{"compound": "S⁺ fragment ion production via e⁻ + MoO2S → MoO2 + S⁺ + 2e⁻ in the gas phase", "method": "r2SCAN-D4//ωB97X-D3(BJ)", "remark": "not checked against measurements", "thermodynamic energy threshold E_thr at 0 K [eV]": 14.76}
{"compound": "reaction Ni(iPr-amd)* + H* → Ni* + HiPr-amd* on Ni-terminated δ-Ni2Si(100) (axes b < a < c)", "system": "HiPr-amd: N,N'-diisopropylacetamidine, iPr-amd: N,N'-diisopropylacetamidinate", "method": "r2SCAN+rVV10//rev-vdW-DF2", "remark": "the same calculation in rev-vdW-DF2 missed its lab check; the saddle is only one stage's, and another may be higher; DFT didn't follow the whole path", "E_act vs. separately adsorbed reactants [eV]": 1.12}
{"compound": "an isolated pair of neutral Na and Al atoms", "system": "lowest electronic state found, head-on collision, by centre-of-mass energy", "method": "scalar-relativistic LDA", "remark": "not checked against measurements", "minimum interatomic separation R_min in a collision at 1 eV [Å]": 2.021, "minimum interatomic separation R_min in a collision at 3 eV [Å]": 1.753, "minimum interatomic separation R_min in a collision at 10 eV [Å]": 1.347, "minimum interatomic separation R_min in a collision at 30 eV [Å]": 1.040, "minimum interatomic separation R_min in a collision at 100 eV [Å]": 0.784, "minimum interatomic separation R_min in a collision at 300 eV [Å]": 0.564}
{"compound": "cleavage of the SiF3–GeH3 bond in gas-phase Si(GeH3)F3", "method": "CCSD(T)//ωB97X-D3(BJ)", "remark": "not checked against measurements", "BDE(0 K) [eV]": 3.42}
{"compound": "amorphous InGaZnO4", "system": "Zn atom (bonded to 5 O; to 4 O without the defect; 3.96 Å from the defect) at interstitial H (charge -1; as H on metal; nearest metals Zn at 1.8 Å, Ga at 1.8 Å, In at 2.1 Å, In at 2.7 Å and Zn at 3.1 Å)", "method": "HSE06 on r2SCAN geometries", "remark": "such values missed their lab check; a learned potential made the glass; usually not the lowest form at this charge; the sign means little, as η is near 1", "⁶⁷Zn NMR quadrupolar coupling parameter C_Q [MHz]": 16.2}
{"compound": "clean NiSi(010) (Pnma setting, b the shortest axis)", "system": "C atom (bonded to 3 H and Si) of intact adsorbed SiMeCl3, adsorbed at a surface density of 0.89 × 10¹⁴ per cm²", "method": "r2SCAN ΔSCF on r2SCAN+rVV10 geometries", "remark": "not checked against measurements; the thin slab distorts; the surface is metastable, as it has a lower form; at best metastable, as a reacted form is lower", "core-level C 1s binding-energy shift (relative to C bonded to 3 H and Si in gaseous SiMeCl3, after adding the adsorbate-free surface's work function) [eV]": -1.78, "initial-state part of the C 1s shift (relative to C bonded to 3 H and Si in gaseous SiMeCl3, after adding the adsorbate-free surface's work function) [eV]": 0.10, "final-state (screening) part of the C 1s shift (relative to C bonded to 3 H and Si in gaseous SiMeCl3, after adding the adsorbate-free surface's work function) [eV]": -1.88}
{"compound": "Mo3Al", "space_group": "Pm-3n, No. 223", "system": "randomly placed interstitial O atoms, concentration of 6.2 per 100 host sites, no thermal vibrations, isotropic average", "method": "LDA + Kubo-Greenwood on PBEsol geometries", "remark": "not checked against measurements", "residual resistivity ρ_0 [μΩ cm]": 103, "residual resistivity per unit defect concentration [μΩ cm per % of sites]": 16}
{"compound": "gas-phase reaction NbCl4(NHMe) → NbCl4 + NHMe", "method": "a collision-limit estimate on PBE0-D3(BJ)", "remark": "not checked against measurements", "upper limit of log10 k∞ (k∞ in s⁻¹) at 200 °C": -8.3, "upper limit of log10 k∞ (k∞ in s⁻¹) at 300 °C": -3.6, "upper limit of log10 k∞ (k∞ in s⁻¹) at 400 °C": -0.2}
{"compound": "nickel incorporated at one Si lattice site 4.4 Å beneath the Si-terminated (112) surface of MoSi2 (tetragonal)", "method": "rev-vdW-DF2", "h_Ni above the clean-surface top atomic plane [Å]": -4.30, "displacement Δr of Ni from its nominal lattice site [Å]": 0.09, "nearest-neighbor Ni–Si distance [Å]": 2.46, "nearest-neighbor Ni–Mo distance [Å]": 2.66, "q_Bader(Ni) [e]": -0.32, "Δr_max (host atoms) [Å]": 0.27}
{"compound": "gaseous W(CO)4(CNMe)", "system": "name: tetracarbonyl(methyl isocyanide)tungsten", "method": "binary-encounter-Bethe (BEB) theory on Hartree-Fock orbitals with an ωB97M-V threshold", "remark": "not checked against measurements; its ionization threshold is unsure; Hartree-Fock's electronic state may differ from DFT's", "rate coefficient for ionization by electron impact (Maxwell–Boltzmann distribution, k_BT_e = 2 eV) [m³/s]": 1.8e-15, "rate coefficient for ionization by electron impact (Maxwell–Boltzmann distribution, k_BT_e = 3 eV) [m³/s]": 8.5e-15, "rate coefficient for ionization by electron impact (Maxwell–Boltzmann distribution, k_BT_e = 5 eV) [m³/s]": 3.8e-14, "rate coefficient for ionization by electron impact (Maxwell–Boltzmann distribution, k_BT_e = 10 eV) [m³/s]": 1.6e-13}
{"compound": "a rearranged form of fluorinated β-Ga2O3(010), with terminal F and bridging F, after adsorbing 1.5 HF per nm²", "system": "1.37 nm² cell", "method": "r2SCAN+rVV10", "remark": "a rebuilt layer, which a real surface needn't reach; from a provisional projection", "mean ICOHP of the intact O–Ga back bonds before modification, for surface O bonded to 1 H of the added atoms [eV]": -5.72, "back-bond strength as mean ICOHP after modification, intact O–Ga bonds of surface O bonded to 1 added H [eV]": -5.53}
{"compound": "Al(CH3)Br2/Al3Ta(110) (Al-terminated)", "method": "rev-vdW-DF2", "adsorption zero-point energy difference, adsorbed minus free state [eV]": 0, "q_ads (Bader) [e]": -0.86, "adsorption-induced work function shift Δφ for a surface area of 1.4 nm² per adsorbate [eV]": 0.35, "harmonic ν_max of the adsorbate [cm^-1]": 3003}
{"compound": "a-Al2O3 (7.2 OH/nm²)", "system": "reaction [C4H12NSi]* + Mo(C6H6)2 → [C4H12NSi]Mo(C6H6)* + C6H6 at a full inhibitor layer of bis(dimethylamino)dimethylsilane (bound by SiMe2(NMe2)2 + H* → SiC4H12N* + C2H7N; 1.8 per nm²), 1.11 nm² supercell", "method": "rev-vdW-DF2//r2SCAN+rVV10", "remark": "not checked against measurements; from a constrained structure, not a true saddle; one patch of a glass that a learned potential made; the slab has a lower form; the true top may be higher", "reaction barrier from the adsorbed state [eV]": 2.36}
{"compound": "ScF⁺ formation from gas-phase ScF2 (e⁻ + ScF2 → ScF⁺ + F + 2e⁻)", "method": "PBE0-D3(BJ)//ωB97X-D3(BJ)", "remark": "not checked against measurements", "thermodynamic energy threshold E_thr at 0 K [eV]": 12.86}
{"compound": "gas-phase dissociative electron attachment e⁻ + TaCl3(NMe2) → TaCl2(NMe2) + Cl⁻", "method": "B2GP-PLYP-D3(BJ)//ωB97X-D3(BJ)", "remark": "not checked against measurements; a ground state's spin is unsure", "thermodynamic energy threshold E_thr at 0 K [eV]": 1.14}
{"compound": "isolated neutral Re–Pt atom pair", "system": "vs. E_cm, classical scattering on the repulsive part of V(r), lowest state found", "method": "scalar-relativistic CCSD(T)", "remark": "not checked against measurements", "diffusion cross section at 100 eV [Å²]": 5.33, "diffusion cross section at 300 eV [Å²]": 3.65}